ωB97M-V//ωB97X-D3(BJ) predicts that gas-phase e⁻ + Mo(CO)5(C5H5N) → Mo(CO)5 + [C5H5N]⁺ + 2 e⁻ (py: pyridine) (remark: not checked against measurements) has a 0 K thermochemical threshold energy of 10.46 eV.
DD-PBE0 on HSE06 geometries gives a substitutional selenium dopant adjacent to a substitutional gallium dopant in Si (silicon) (charge 0, spin 1/2, about C3v symmetry, nucleus: Si with 4 Si at 2.35 to 2.36 Å, 3.72 Å from the atom with the most spin, mean of 6 alike) (remark: probably depends on the cell's size) a Voronoi atomic spin population ρ of 0.013 electrons.